First-principles data

Crystal  System  Theory  Remark  net Bader charge of the rhodium atom in the ground state [e]  QTAIM charge of Rh in the presence of the core hole, including the hole's charge [e]
bare Rh(111)  surface Rh atom (bonded to 9 Rh, and to C and Al of the adsorbate; 0.2 Å above the adsorbate-free surface's top heavy atom) beside reacted AlHMe2 (split into C2H6Al (on Rh) and H (on Rh)), coverage 1.01 per nm²  r²SCAN on r²SCAN+rVV10 geometries  other products may be lower  -0.17  -0.24